First-principles data

crystal, space group, theory, surface oxygen vacancy formation energy [eV]
MoO10TiV2, No. 75, r2SCAN+U, 2.46